r²SCAN + T-matrix and Boltzmann transport run on zinc-blende GaSb in F-43m, substitutional Cu on the Ga site (Cu_Ga), charge -2, no free-carrier scattering, 1e20 defects/cm³, 300 K, relaxation-time approximation (remark: this method missed its lab check on dopants that give free carriers; the defect's scattering is probably a little low) finished: upper cutoff frequency for 50% of the cumulative phonon thermal conductivity = 1.2 THz, MFP below which phonons contribute 50% of the lattice thermal conductivity = 510 nm
r²SCAN+rVV10 run on α-AlF3(01-12) with an added AlF3 monomer, ligand transfer F* + AlCl(CH3)2 → CH3* + AlFCl(CH3), which hands CH3 to the added Al atom (originally bonded to 5 F; already with 1 CH3 in place of as many F), 1.92 nm² cell (remark: this method missed its lab check on barriers; a higher saddle may lie on the way; a lower path may exist; the barrier may be largely the molecule's release from another site; the saddle covers only part of the step) finished: reaction barrier with respect to the adsorbed reactant = 1.69 eV, transition state energy with respect to the separated reactants = -0.57 eV, reverse activation energy from the adsorbed products = 1.97 eV, effective barrier including desorption, defined as the largest rise from any state to a later state = 3.03 eV
HSE06 on r²SCAN geometries run on amorphous In-Ga mixed oxide with a molar In-to-Ga ratio of 2:1, In atom (bonded to 6 O; 3.05 Å from the defect) at interstitial H (charge +1; as a hydroxyl; nearest metals Ga at 2.4 Å, In at 2.6 Å, Ga at 2.8 Å, Ga at 2.9 Å and In at 3.0 Å) (remark: such values missed their lab check, which had only other elements; a learned potential made the glass) finished: C_Q (e²qQ/h) of ¹¹⁵In = 236 MHz
DFT-r2SCAN run on In2O3 in the amorphous state, O atom (bonded to 4 In; to 3 In without the defect; 2.72 Å from the defect) at an O vacancy (charge +2; the missing O was bonded to 4 In; nearest metals In at 2.3 Å, In at 2.5 Å, In at 2.5 Å, In at 2.7 Å and In at 3.7 Å) (remark: such values missed their lab check; a learned potential made the glass) finished: ¹⁷O quadrupole coupling constant (C_Q) = -2.31 MHz, quadrupole asymmetry parameter η = 0.50
DFT-r2SCAN run on rhombohedral LaAlO3, Sr-Si pair (Sr_La–Si_Al), charge 0 finished: QTAIM charge of a single O atom 1.5 Å away from the defect centre = -1.58 e, QTAIM charge of a single O atom 1.6 Å away from the defect centre = -1.57 e, QTAIM charge of a single O atom 1.7 Å away from the defect centre = -1.57 e, avg. Bader charge (2 O sites, 3.0 Å from defect center) = -1.56 e, avg. Bader charge (3 O sites, 3.1 Å from defect center) = -1.56 e, avg. Bader charge (3 O sites, 3.2 Å from defect center) = -1.57 e
ωB97M-V/C-PCM//B3LYP-D4 run on cleavage of the Ge–Si bond by aqueous OH⁻ in the Ge(SiH3)(OH)2-SiH3 cluster model of SiGe, 2 further explicit waters, etchant at 1 mol/L, an alternative to the lowest path found, associative path (remark: this method missed its lab check; ωB97M-V's barriers for Ge and SiGe are far above those from measured etch rates) finished: Δ‡G at 25 °C (greatest increase from the reactants or any preceding local minimum) = 56.2 kJ/mol
r²SCAN on r²SCAN+rVV10 geometries run on Si4O5N2 in the amorphous state, reaction Si-N + HBr → Si-Br + H-N of one molecule with one Si-N bond, at one 1.75 Å bond picked for a low transition state, with the attacked Si bonded to 2 O and 2 N, and the leaving N to 3 Si at angles of 115° and 129° to the bond (remark: barely checked against measurements; a learned potential made the glass; probably about 0.2 eV too low, to judge by coupled cluster on molecules; the attacked bond doesn't fully break) finished: TS energy (relative to the isolated molecule and bare glass) = 0.27 eV, Ea (from the molecule's lowest state next to the bond) = 0.37 eV
LAK on r²SCAN geometries run on amorphous InGaZnO4 (cooled at 3 K/ps), metal with a share of the trapped electrons at an O vacancy holding one H (charge -1; with two electrons trapped on metals) (remark: such values missed their lab check, which had only other elements; a learned potential made the glass; some sites may ionize in a larger cell; some sites include a lasting rearrangement of the glass; most sites are probably less stable than at charge +1) finished: ¹¹⁵In C_Q magnitude (mean of 23 In sites) = 259 MHz, lowest absolute value of C_Q(¹¹⁵In) across 23 sites occupied by indium = 118 MHz, maximum magnitude of the ¹¹⁵In quadrupolar coupling constant C_Q over 23 In sites = 422 MHz, standard deviation (1σ) of the magnitude of the ¹¹⁵In quadrupolar coupling constant C_Q over 23 In sites = 94 MHz, mean magnitude of the ¹¹⁵In quadrupolar coupling constant C_Q over the 6 sites coordinated by 3 O = 339 MHz, mean magnitude of the ¹¹⁵In quadrupolar coupling constant C_Q over the 6 sites coordinated by 4 O = 247 MHz
optB88-vdW//rev-vdW-DF2 run on the reaction Al(N(CH3)2)3Cl* → Al(N(CH3)2)3* + Cl* on Al-terminated NiAl(100) (remark: the same calculation in rev-vdW-DF2 missed its lab check; DFT didn't follow the whole path) finished: energy barrier for the surface reaction from the adsorbed initial state = 0.56 eV
r²SCAN molecular dynamics run on hydroxylated α-cristobalite SiO2(101) surface (4.9 ≡Si–OH per nm²) with HCl added at 2.5 per nm², one impact of a neutral 25 eV Ar atom, incident along the normal, on a line that passes 1.64 Å from O 0.3 Å below the top and 1.97 Å from H at the top, slab at 0 K (remark: one trajectory, not a mean) finished: max. Ar depth relative to the highest host atom (positive below, negative above) = 1.50 angstrom, minimum projectile–Cl separation during the impact = 2.68 angstrom, minimum projectile–H separation during the impact = 1.93 angstrom, minimum projectile–O separation during the impact = 1.82 angstrom, minimum projectile–Si separation during the impact = 1.70 angstrom
DFT-r2SCAN run on wurtzite AlN, Ge-B pair (Ge_Al–B_Al), charge -1, atom: B with 3 N at 1.39 to 1.57 Å, part of the defect finished: B Bader charge q (ground state) = 2.15 e
rev-vdW-DF2 run on the reaction Rh(CH2CHCHCH2)(Cp)* → Rh(CH2CHCHCH)(Cp)* + H* on Rh(111) precovered with 1.9 (Cp) per nm², 1.57 nm² cell (remark: this method missed its lab check on clean surfaces' barriers) finished: saddle-point energy with respect to the gaseous reactant = -1.04 eV
HSE06 ΔSCF on r²SCAN+rVV10 geometries run on hydroxylated m-HfO2(-111) with terminal and bridging OH coverages of 2.3 and 2.3 nm⁻², surface Hf atom (bonded to 6 O, and to Cl of the adsorbate; 1.9 Å below the adsorbate-free surface's top heavy atom; one of 2 alike) beside intact adsorbed SnCl4, coverage 0.76 per nm² (remark: its lab check passed, but had no case like this; its calibration, in a metal, may not carry over; a bond of the surface opens; less sure for a transition metal in a compound) finished: Hf 4f7/2 core-level binding energy (CLBE, from the surface's pre-adsorption vacuum level, aligned to one measured peak) = 21.32 eV
HSE06 on r²SCAN geometries run on amorphous Ga-Zn mixed oxide with a molar Ga-to-Zn ratio of 5:1, Ga atom (bonded to 4 O; 3.76 Å from the defect) at an O vacancy with one H 2.1 Å away (charge -1; as H on metal; the missing O was bonded to 3 Ga; the metals nearest to the vacant site are Ga at 1.5 Å, Ga at 1.7 Å, Ga at 2.5 Å, Ga at 3.5 Å and Zn at 3.5 Å) (remark: such values missed their lab check; a learned potential made the glass; metals trap two of the electrons) finished: C_Q(⁷¹Ga) = 5.9 MHz
HSE06//r²SCAN+rVV10 run on GaN(0001), with NH2 on three in four of the top Ga atoms and NH3 on the rest, after adsorbing 1.0 HF per nm², 1.05 nm² cell (remark: the polar slab has an unscreened field) finished: valence-band maximum (VBM) of the upper half-slab on the absolute vacuum scale = -5.71 eV, LUMO energy of the top half of the slab with respect to the vacuum level = -1.48 eV
B3LYP-D4/C-PCM run on aqueous cleavage of the Al-O bond of [AlF2(H2O)3-OH2]⁺ by water, 3 further explicit waters, in pure water, water exchange (remark: this method missed its lab check; ωB97M-V's barriers on metals are below measured ones) finished: Gibbs energy change at 25 °C on going from the structure at the foot of the ωB97M-V barrier to the one at its top = 29.5 kJ/mol